Computed values

Compound	Space group	Theory	a-axis lattice constant [Å]	Cell length c [Å]
PdTa	P4/nmm	r2SCAN meta-GGA	3.288	6.065